1. Pd$_5$AuIn$_4$ (P4/mmm), neutral missing Au atom (v$_{Au}$), 40-atom cell, from the pure elements: r2SCAN+D3(BJ)+SOC (remark: doubtful: it includes the strain energy of another functional's geometry) defect formation energy 1.24 eV
2. CoNi$_3$Si$_8$ (Fmmm), neutral Si on the Ni site (Si$_{Ni}$) (site 1 of 2), 24-atom cell, from the pure elements: r2SCAN meta-GGA defect formation energy 3.94 eV
3. Ba5LaO6 (C2/m), neutral Ba vacancy (site 1 of 3), 36-atom cell, from the pure elements: r2SCAN meta-GGA defect formation energy 0.91 eV
4. Cd$_5$ZnS$_3$Se$_3$ (P3m1), neutral missing Cd atom (v$_{Cd}$) (site 1 of 5), 36-atom cell, from the pure elements: r2SCAN meta-GGA defect formation energy 4.15 eV
5. SrTa$_3$O$_6$ (R3m), neutral missing Sr atom (v$_{Sr}$), 50-atom cell, from the pure elements: r2SCAN+SOC defect formation energy -3.04 eV
6. MnFe$_4$CoNi$_2$ (P2/m), neutral Mn on the Ni site (Mn$_{Ni}$), 32-atom cell, from the pure elements: vdW-DF2 (remark: doubtful: it includes the strain energy of another functional's geometry) defect formation energy -0.04 eV
7. Hf$_2$SnGeO$_8$ (Cmm2), neutral Sn on the Ge site (Sn$_{Ge}$), 48-atom cell, from the pure elements: PET-MAD-S 1.6 (machine-learned potential) defect formation energy -0.28 eV
8. Ti$_4$GaGe$_7$ (C2), neutral missing Ti atom (v$_{Ti}$) (next to 10 Ge), 48-atom cell, from the pure elements: PET-OMat-S (machine-learned potential) defect formation energy 2.25 eV
9. Fr2AgSbCl6 (Fm-3m), neutral Fr vacancy, 30-atom cell, from the pure elements: r2SCAN meta-GGA defect formation energy 4.42 eV
10. Cd4Al6O12Te (I-43m), neutral Al-on-Cd antisite, 46-atom cell, from the pure elements: r2SCAN+rVV10 defect formation energy -1.06 eV
11. Y$_3$Zr$_3$TaN$_8$ (R$\bar{3}$m), neutral Y interstitial (Y$_{i}$), 60-atom cell, from the pure elements: DFT (PBEsol) (remark: doubtful) defect formation energy -3.90 eV
12. La$_2$Ir$_4$GeSi$_3$ (P$\bar{4}$m2), neutral missing La atom (v$_{La}$), 30-atom cell, from the pure elements: DFT (PBEsol) defect formation energy 4.68 eV